Calculated properties

DFT-PBEsol run on bcc Mo Σ5 (210)[001] symmetrical tilt grain boundary with Cr impurity, one solute atom per 0.89 nm² (remark: the same calculation in r2SCAN missed its lab check) finished: segregation energy from a substitutional site in bulk Mo (negative if bound) (most stable site) = -0.50 eV